Calculated properties

corundum-type Ga2O3, Ga-site Y by DD-RSH-CAM (remark: the host's gap may be too wide) -> (1+/0) level relative to the valence band maximum 1.45 eV, donor ionization energy (1+/0) 4.46 eV
a free-standing (010) film of 6 cation layers cut from antipolar orthorhombic (Pbca) HfO2, indexed on a 10.0 × 5.2 × 5.0 Å cell, at -1.5% biaxial strain, bare by one-shot HSE06 on r²SCAN+rVV10 orbitals and geometries (remark: not checked against measurements) -> surface energy γ (mean of both faces, relative to the equally strained crystal) 1.86 J/m2, energy difference ΔE relative to the undeformed monoclinic (P21/c) bulk crystal 554.2 meV per cation, energy of the equally strained parent crystal relative to the unstrained bulk monoclinic (P21/c) phase 82.1 meV per cation
amorphous InGaZnO4 with a low mass density of 4.75 g cm⁻³, Zn atom (bonded to 3 O and 1 H; to 4 O without the defect; 1.77 Å from the defect) at an O vacancy holding one H (charge -1; as H on metal; the missing O was bonded to 1 Ga and 3 Zn; nearest metals Ga at 1.7 Å, Zn at 1.8 Å, Zn at 2.1 Å, Ga at 3.7 Å and In at 3.7 Å) by r²SCAN (remark: not checked against measurements; a learned potential made the glass; it may ionize in a larger cell; metals trap two of the electrons, and in HSE06 such forms are almost never as stable as charge +1; without the cell's charged background, about 0.2 eV higher per unit of positive charge; with the core hole its sign may differ) -> Zn 1s binding energy shift without final-state effects, relative to the Zn average in the defect-free film 0.48 eV, Zn 1s binding energy shift without final-state effects, relative to the same atom in the absence of the defect 0.76 eV
RuCp2 adsorbed on α-cristobalite SiO2(101) with 4.9 Si-CH3 per nm², adsorbed without dissociation, 0.61/nm² by r²SCAN+rVV10 -> E_def,surf 0.04 eV, energy cost of distorting the adsorbate from its free geometry to its adsorbed geometry 0.00 eV, interaction term of the adsorption energy, with adsorbate and surface in their deformed geometries -0.60 eV, nonlocal dispersion component of E_ads -0.41 eV